Simulation summary

[PBEsol on r²SCAN+rVV10 geometries] freestanding (101)-oriented nonpolar Pbcn Hf0.5Zr0.5O2 thin film with a thickness of 8 cation layers, indices defined for lattice constants 4.9, 5.7, 5.2 Å, hafnium and zirconium occupying alternate planes, double-sided adsorption with 3 H2O per side in a 41 Å² cell (remark: the same calculation in r2SCAN+rVV10 missed its lab check): surface energy (mean of both faces, relative to the crystal and free H2O at 0 K) = -0.1 J/m²
[LDA on r²SCAN+rVV10 geometries] freestanding (011)-oriented nonpolar Pbcn ZrO2 thin film with a thickness of 12 cation layers, indexing cell: 5.0 × 5.6 × 5.2 Å, adsorbates: none (remark: not checked against measurements; the Pbcn crystal isn't quite a minimum; it may have no barrier to the lower form; only metastable): surface energy (mean of both faces) = 1.8 J/m², energy relative to the bulk monoclinic (P21/c) phase = 562.3 meV per cation